Within DFT-r2SCAN, Ba<sub>2</sub>CuReO<sub>6</sub> [No. 166] is found to have a mean electron mass of 1.80 m_e. Sr<sub>2</sub>SiTe<sub>2</sub>S<sub>2</sub> [No. 11] was studied in r2SCAN+rVV10, where its mean electron mass equals 0.39 m_e. Within DFT-r2SCAN, CaMg<sub>2</sub>CrN<sub>4</sub> [No. 31] is found to have a mean electron mass of 2.80 m_e. Within DFT-r2SCAN, BaCuZn<sub>2</sub>F<sub>8</sub> [No. 2] is found to have a mean electron mass of 38.00 m_e. CsBi(SeO4)2 [R-3] was studied in DFT-r2SCAN, where its mean electron mass equals 0.70 m_e. KFe(CO)<sub>3</sub>(CN)<sub>3</sub> [No. 148] was studied in r2SCAN+rVV10, where its mean electron mass equals 28.00 m_e. Within r2SCAN+U, FeTiSbO6 [P-31c] is found to have a mean electron mass of 4.50 m_e. Sr<sub>6</sub>CoRu<sub>2</sub>O<sub>12</sub> [No. 12] was studied in r2SCAN+U, where its mean electron mass equals 43.00 m_e.